Calculated properties

Compound; Symmetry; Case; Functional; Result
MnFe3Ga; P21/m; -; r²SCAN; energy of the cheapest swap of two unlike atoms -0.15 eV
Na2Ag3MgTe4; P-3m1; (01-11) surface; r²SCAN; surface energy 0.3 J/m²